First-principles data

LuCdSn2 (P4/nmm, no. 129)
functional: PBEsol
formation energy: -0.43 eV per atom

Fe7Co2Al3 (C2/m)
functional: r2SCAN
remark: doubtful: it includes the strain energy of another functional's geometry
formation energy: -0.21 eV per atom

Ga2B4As3Sb3 (P3m1)
functional: PET-OMAD-S+D3(BJ) (machine-learned potential)
shear modulus (Hill average): 56.70 GPa
Young's modulus (Hill average): 141.6 GPa
elastic constant C11: 176.1 GPa
elastic constant C12: 54.89 GPa
elastic constant C13: 42.88 GPa
elastic constant C33: 210.7 GPa

CsLaS2 (R-3m, no. 166), +0.8% (11-20) biaxial strain
functional: PET-OMat-S (machine-learned potential)
energy relative to the unstrained cell: 0.970 meV/atom
mean in-plane stress, positive in tension: 0.574 GPa